Simulation summary

When NaCoP2O7 (space group No. 5) is calculated with PBE+U, the formation enthalpy is -2.34 eV/atom. We ran PBEsol on LiPd4AuAl2 (space group No. 166) and found that its formation enthalpy is -0.68 eV/atom. We ran SevenNet-0 (machine-learned potential) on Ca2H3PO6 (space group No. 189) and found that its formation enthalpy is -2.00 eV/atom. We ran PET-OMat-S (machine-learned potential) on CoRhAl2 (space group P4/mmm) and found that its formation enthalpy is -0.83 eV/atom.